cubic K₂PtBr₆(111) surface [Fm3̄m], film thickness 18.3 Å | PBE | calculated minimum direct band gap: 1.298 eV
Sb, film, in (0001) orientation,, thickness ≈ 15 Å | PBE | vacuum work function: 4.0 eV
AuCu₃Sn₄ [P3̄m1], Ge_Sn defect (next to 3 Au and 3 Cu), Ge doping level: 25% | WC | N(E) within ~0.4 eV of E_F: 0.334 states/eV per atom
CdZn₂O₃(112̄0) surface [P3m1], film thickness 10.1 Å | PBEsol+D3 (remark: doubtful: it includes the strain energy of another functional's geometry) | surface energy: 1.2 J m⁻²
WMo₂ [I4/mmm] | LDA | N(E) within ~0.2 eV of E_F: 0.567 states/eV per atom | average v_F: 7.279 10⁵ m/s
YNbO4 [P21], (100) surface, 15.6 Å film | PBE | surface energy: 0.8 J m⁻²
In2GaAlSe6 [R3] | PET-OMat-S (machine-learned potential) | volume per atom: 24 Å3/atom
IrPd₃(101̄0) surface [P3̄m1], film thickness 7.0 Å | PBEsol | N(E) within ~0.2 eV of E_F: 1.674 states/eV per atom
NiCu₃(112̄0) surface [R3̄m], film thickness 7.5 Å | r²SCAN | net spin moment: 0.1 μB per atom
Pb₂ZrTiO₆ [P4mm] | PBEsol | cell parameter a: 5.634 angstrom | lattice parameter c: 4.264 angstrom | volumetric mass density: 7.968 g cm⁻³ | average nearest-neighbour interatomic distance: 2.038 angstrom | avg. distance from Pb to its 8 NNs: 2.691 angstrom
Co₄CuAg₃ [P6̄m2] | EAM (force field) | Voigt–Reuss–Hill shear modulus: 41.35 GPa | E_Hill: 113.0 GPa | single-crystal elastic constant C11: 206.1 GPa | single-crystal elastic constant C12: 125.2 GPa | single-crystal elastic constant C13: 99.55 GPa | single-crystal elastic constant C33: 208.2 GPa
SiGe [P3m1] | SevenNet-0 (machine-learned potential) | formation energy from the elements: 0.0 eV per atom
MgPbO2 [P4/nmm], (100) surface, 4.8 Å film | vdW-DF-cx | vacuum work function: 4.3 eV
SiO₂, film, in (100) orientation,, thickness ≈ 8 Å | HSEsol | calculated minimum direct band gap: 6.444 eV
AlInN₂ [P3m1] | PBE (remark: doubtful: the cell and its end members may not have kept one structure) | enthalpy of mixing ΔH_mix from the P63mc end members AlN and InN: 118.5 meV atom⁻¹
BiSc₃Se₂TeS₃, isolated sheet | LDA (remark: doubtful) | conduction band minimum below the vacuum level: 5.3 eV